DFT results

formula  space group  functional  shear modulus (Hill average) [GPa]  Young's modulus (Hill average) [GPa]  Poisson's ratio (Hill average)  longitudinal speed of sound in a polycrystal [km/s]  transverse speed of sound in a polycrystal [km/s]  elastic Debye temperature [K]
TaW6  C2/m, No. 12  MACE-MPA-0 (machine-learned potential)  139.4  369.8  0.326  5.380  2.734  359.6